First-principles data

At the r2SCAN ΔSCF on r2SCAN+rVV10 geometries level, a Zr atom (in C2H6NZr; bonded to N, and to 4 O of the surface) of the adsorbed product of the step O-H* + (O)2Zr(NMe2)2* → (O)3Zr(NMe2)* + HNMe2 (earlier: Zr(NMe2)4 binds at O-H and loses NMe2 as HNMe2, then the grafted group loses NMe2 as HNMe2 to another O-H) on hydroxylated monoclinic ZrO2(-111) surface (4.5 bridging OH/nm²) (surface coverage 0.75 nm⁻²) (remark: its lab check passed, but had no case like this; its calibration, in a metal, may not carry over; the product may have lower forms; less sure for a transition metal in a compound) shows a Zr 3d5/2 BE (vs. E_vac of the adsorbate-free surface, one-point calibration to experiment) of 184.98 eV.